Calculated properties

## SnSe2(1L)/Ga2Se3(1L) stack (polar Ga2Se3, α-In2Se3 prototype), 1×1-on-1×1 interface, polar layer strained to the common lattice, its dipole toward SnSe2 relative to its dipole pointing away
optB86b-vdW results
remark: not checked against measurements; rough, as the gap is nearly or fully closed
change in energy: 1.06 meV/Å²
change in the valence band offset (SnSe2's edge minus the polar layer's): -0.880 eV
change in the conduction band offset (SnSe2's edge minus the polar layer's): -1.130 eV
change in the mean electrostatic potential at SnSe2's atoms relative to the polar layer's: 0.819 V

## WSe2(1L)/In2S3(1L) stack (polar In2S3, α-In2Se3 prototype), 2×2 on √3×√3 cells, rotated by 30°, the polar layer strained to fit, as the polar layer's dipole switches from away from WSe2 to toward it
rev-vdW-DF2 results
remark: not checked against measurements; rough, as the gap is nearly or fully closed
change in energy: 1.33 meV/Å²
change in the mean electrostatic potential at WSe2's atoms relative to the polar layer's: 1.057 V